{"formula": "Ce2NpO6", "sg": "P-3m1", "xc": "r²SCAN+U", "mean Bader basin volume (Ce) [Å³]": 14.9, "mean Bader basin volume (Np) [Å³]": 15.6, "mean Bader basin volume (O) [Å³]": 12.5}
{"formula": "Ni6S5", "sg": "Cmc21", "xc": "r2SCAN", "mean Bader basin volume (Ni) [Å³]": 10.7, "mean Bader basin volume (S) [Å³]": 18.2}
{"formula": "La2CoIr3P4", "sg": "P-4m2", "xc": "r2SCAN", "mean Bader basin volume (La) [Å³]": 19.1, "mean Bader basin volume (Co) [Å³]": 12.6, "mean Bader basin volume (Ir) [Å³]": 19.0, "mean Bader basin volume (P) [Å³]": 15.1}
{"formula": "Cs2SbHCl6", "sg": "Cm", "xc": "r²SCAN+rVV10", "mean Bader basin volume (Cs) [Å³]": 38.1, "mean Bader basin volume (Sb) [Å³]": 18.9, "mean Bader basin volume (H) [Å³]": 2.6, "mean Bader basin volume (Cl) [Å³]": 32.5}
{"formula": "Fe3GeN", "sg": "P-4m2", "xc": "r2SCAN", "mean Bader basin volume (Fe) [Å³]": 10.5, "mean Bader basin volume (Ge) [Å³]": 16.8, "mean Bader basin volume (N) [Å³]": 9.0}
{"formula": "ordered GeTe0.5S0.5", "sg": "P2_1/m", "xc": "r2SCAN", "mean Bader basin volume (Ge) [Å³]": 20.4, "mean Bader basin volume (Te) [Å³]": 34.7, "mean Bader basin volume (S) [Å³]": 25.4}
{"formula": "InPbBr2Cl", "sg": "Cmcm", "xc": "r²SCAN+rVV10", "mean Bader basin volume (Pb) [Å³]": 24.8, "mean Bader basin volume (In) [Å³]": 29.6, "mean Bader basin volume (Br) [Å³]": 37.3, "mean Bader basin volume (Cl) [Å³]": 33.1}
{"formula": "C26H32Cd2N6O12", "sg": "P-1", "xc": "r²SCAN+rVV10", "mean Bader basin volume (N) [Å³]": 13.0, "mean Bader basin volume (H) [Å³]": 5.0, "mean Bader basin volume (Cd) [Å³]": 15.3, "mean Bader basin volume (C) [Å³]": 8.8, "mean Bader basin volume (O) [Å³]": 16.9}
{"formula": "Pd12Cu5Au", "sg": "C2/m", "xc": "r2SCAN", "mean Bader basin volume (Pd) [Å³]": 15.2, "mean Bader basin volume (Cu) [Å³]": 11.3, "mean Bader basin volume (Au) [Å³]": 16.9}
{"formula": "RhNiCo2", "sg": "Pmma", "xc": "r2SCAN", "mean Bader basin volume (Co) [Å³]": 10.7, "mean Bader basin volume (Ni) [Å³]": 10.6, "mean Bader basin volume (Rh) [Å³]": 14.6}
{"formula": "La2CSe", "sg": "R-3m", "xc": "r2SCAN", "mean Bader basin volume (La) [Å³]": 22.1, "mean Bader basin volume (C) [Å³]": 22.6, "mean Bader basin volume (Se) [Å³]": 32.7}
{"formula": "PdSbSe3", "sg": "P2_1/m", "xc": "r²SCAN+rVV10", "mean Bader basin volume (Pd) [Å³]": 16.5, "mean Bader basin volume (Sb) [Å³]": 21.4, "mean Bader basin volume (Se) [Å³]": 25.9}